crystal  case  method  remark  result
amorphous InGaZnO4 (cooled at 3 K/ps)  O atom (neighbours Ga at 1.87 Å (which has 5 O), Zn at 1.95 Å (4 O), In at 2.18 Å (6 O); 3.51 Å from the defect) at an O vacancy holding one H (charge -1; as H on metal; the missing O was bonded to 1 In, 1 Ga and 1 Zn; nearest metals In at 1.7 Å, Ga at 1.8 Å, Zn at 2.1 Å, Zn at 2.8 Å and Ga at 3.1 Å)  LAK on r2SCAN geometries  such values missed their lab check; a learned potential made the glass; metals trap two of the electrons, and in HSE06 such forms are almost never as stable as charge +1  quadrupole coupling C_Q of ¹⁷O 2.87 MHz; field-gradient asymmetry η 0.34
monoclinic HfO2  Co replacing Hf, charge +1, spin 1, about C1 symmetry, nucleus: O with 3 Hf at 2.04 to 2.17 Å, 4.01 Å from the atom with the most spin  DD-PBE0 on HSE06 geometries  a lower, rearranged state exists; the ground state is unsure  isotropic ¹⁷O hyperfine coupling a -3.90 MHz; axial ¹⁷O hyperfine coupling b (A∥ = a + 2b) -3.67 MHz; quadrupole coupling eQVzz/h of ¹⁷O 1.22 MHz; net spin on the atom (in its Voronoi cell) 0.040 electrons